We ran r2SCAN meta-GGA on HfZr2MoC4 (C2/m) and found that its density of states within about 0.2 eV of the Fermi level is 0.324 states/eV per atom.
We ran HSE06 hybrid DFT on the (100) surface of BaRhGe3 (I4mm) (6.8 Å film) and found that its density of states within about 0.2 eV of the Fermi level is 0.377 states/eV per atom.
We ran r2SCAN meta-GGA on the (010) surface of Hf2Nb2CN2 (Imm2) (11.1 Å film) and found that its density of states within about 0.2 eV of the Fermi level is 0.370 states/eV per atom.
When Zr$_{2}$Zn$_{3}$(100) (Fdd2) (9.3 Å film) is calculated with optPBE-vdW, the density of states within about 0.2 eV of the Fermi level is 1.278 states/eV per atom.
When CaNi2SiAs (I4mm) is calculated with HSE06 hybrid DFT, the density of states within about 0.2 eV of the Fermi level is 0.431 states/eV per atom.
We ran DFT-LDA on a (10-10) film of FeB2 (about 10 Å thick, with Mn for the outermost Fe) and found that its density of states within about 0.2 eV of the Fermi level is 0.424 states/eV per atom, its spin polarisation near the Fermi level is -1.71 % and its largest spin moment on one atom is 0.279 μB.
When a (110) film of Fr3Bi (about 10 Å thick, with Na for the outermost Fr) is calculated with GGA-PBEsol (remark: doubtful), the density of states within about 0.2 eV of the Fermi level is 0.619 states/eV per atom.
When LaPd$_{2}$GeSb(110) (P4/nmm) (6.7 Å film) is calculated with GGA-PBEsol, the density of states within about 0.2 eV of the Fermi level is 0.797 states/eV per atom.
We ran vdW-DF2 on the (101) surface plane of Y2RuF2 (#139) (film thickness 13.5 Å) (remark: doubtful) and found that its density of states within about 0.2 eV of the Fermi level is 0.392 states/eV per atom.
When Mo$_{2}$Cr(0001) (P$\bar{3}$m1) (10.6 Å film) is calculated with DFT-LDA, the density of states within about 0.2 eV of the Fermi level is 0.777 states/eV per atom.
We ran r2SCAN meta-GGA on La$_{3}$Pt$_{2}$Ge$_{4}$(010) (C2/m) (8.7 Å film) and found that its density of states within about 0.2 eV of the Fermi level is 0.722 states/eV per atom.
When a nanosheet of MnS$_{2}$ (R$\bar{3}$m) (4 layers) is calculated with DFT-LDA, the density of states within about 0.2 eV of the Fermi level is 0.537 states/eV per atom, the spin polarisation near the Fermi level is -18.91 %, the largest spin moment on one atom is 2.333 μB, the magnetocrystalline anisotropy (positive for an easy axis) is -0.071 meV/atom, the magnetocrystalline anisotropy per area of the film (positive for an easy axis) is -1.605 mJ/m² and the orbital moment of the most magnetic element is 0.001 μB.
When TiAu$_{2}$Al(110) (P4/mmm) (4.3 Å film) is calculated with MS0 (remark: doubtful), the density of states within about 0.2 eV of the Fermi level is 0.632 states/eV per atom and the spin polarisation near the Fermi level is -7.29 %.
When PdNiIn$_{2}$Bi (P3m1) is calculated with GGA-PBEsol, the density of states within about 0.2 eV of the Fermi level is 0.504 states/eV per atom, the shear modulus (Hill average) is 20.21 GPa, the Young's modulus (Hill average) is 56.46 GPa, the elastic constant C11 is 124.2 GPa, the elastic constant C12 is 92.34 GPa and the elastic constant C13 is 74.42 GPa.
We ran MGGAC on the (10-10) surface of Y3RhIn2Al3 (P-62m) (18.5 Å film) (remark: doubtful) and found that its density of states within about 0.2 eV of the Fermi level is 0.549 states/eV per atom.
When the (100) surface of Mg2LaSnGe (I4mm) (6.6 Å film) is calculated with r2SCAN meta-GGA (remark: doubtful), the density of states within about 0.2 eV of the Fermi level is 0.586 states/eV per atom.
When a (100) film of CaRuP (about 12 Å thick (on the ordered crystal's own axes), with Sr for the outermost Ca) is calculated with GGA-PBEsol, the density of states within about 0.2 eV of the Fermi level is 0.758 states/eV per atom.
We ran r2SCAN meta-GGA on BaScAs (P4/nmm) and found that its density of states within about 0.2 eV of the Fermi level is 0.830 states/eV per atom.
We ran optB86b-vdW on the (110) surface of Nb3In (P4/mmm) (9.6 Å film) (remark: doubtful) and found that its density of states within about 0.2 eV of the Fermi level is 0.996 states/eV per atom.
When the (11-20) surface of MgAlB4 (P6/mmm) (9.1 Å film) is calculated with r2SCAN meta-GGA, the density of states within about 0.2 eV of the Fermi level is 0.190 states/eV per atom.
When the (10-10) surface of Cu11Al (P-62m) (3.8 Å film) is calculated with HSE06 hybrid DFT, the density of states within about 0.2 eV of the Fermi level is 0.258 states/eV per atom.
When Hf$_{3}$ZnO (Cmcm) is calculated with GGA-PBEsol, the density of states within about 0.2 eV of the Fermi level is 0.595 states/eV per atom, the shear modulus (Hill average) is 84.51 GPa, the Young's modulus (Hill average) is 215.7 GPa, the Poisson's ratio (Hill average) is 0.276, the longitudinal speed of sound in a polycrystal is 4.601 km/s and the transverse speed of sound in a polycrystal is 2.559 km/s.
When Rh$_{3}$In(100) (I4/mmm) (5.9 Å film) is calculated with HISS, the density of states within about 0.2 eV of the Fermi level is 0.691 states/eV per atom.
When the (001) surface of RhPt3In (Cmcm) (5.9 Å film) is calculated with r2SCAN+D3(BJ)-ATM (remark: doubtful), the density of states within about 0.2 eV of the Fermi level is 1.119 states/eV per atom.
When Ti$_{3}$SnC(100) (P4/mbm) (5.9 Å film) is calculated with r2SCAN meta-GGA, the density of states within about 0.2 eV of the Fermi level is 1.185 states/eV per atom.
We ran GGA-PBEsol on AgCu$_{2}$(110) (I4/mmm) (9.6 Å film) and found that its density of states within about 0.2 eV of the Fermi level is 0.256 states/eV per atom.
We ran r2SCAN meta-GGA on TaNb$_{3}$Ru$_{4}$ (P4/mmm) and found that its density of states within about 0.2 eV of the Fermi level is 0.861 states/eV per atom.
When In$_{3}$GaTe$_{4}$ (R$\bar{3}$m) is calculated with r2SCAN meta-GGA, the density of states within about 0.2 eV of the Fermi level is 0.379 states/eV per atom.
We ran GGA-PBEsol on the (100) surface of Pd4AuIn (C2/m) (16.8 Å film) (remark: doubtful) and found that its density of states within about 0.2 eV of the Fermi level is 0.565 states/eV per atom.
When SrLaCu$_{2}$Sb$_{2}$ (P$\bar{3}$m1) is calculated with GGA-PBEsol, the density of states within about 0.2 eV of the Fermi level is 0.371 states/eV per atom, the shear modulus (Hill average) is 39.54 GPa, the Young's modulus (Hill average) is 98.72 GPa, the elastic constant C11 is 140.0 GPa, the elastic constant C12 is 49.20 GPa and the elastic constant C13 is 37.88 GPa.
When V$_{5}$Mo$_{4}$(110) (I4/mmm) (12.9 Å film) is calculated with optPBE-vdW, the density of states within about 0.2 eV of the Fermi level is 0.963 states/eV per atom.
When LaNiAgSi$_{2}$(100) (P4/nmm) (8.3 Å film) is calculated with r2SCAN+rVV10, the density of states within about 0.2 eV of the Fermi level is 0.578 states/eV per atom.